Calculated properties

| formula | symmetry | method | mean density of states in a window of roughly ±0.2 eV centred on EF [states/eV per atom] | average band velocity magnitude at EF [10⁵ m/s] |
|---|---|---|---|---|
| tetragonal ZrHfRu | I4mm | LDA | 1.005 | 3.127 |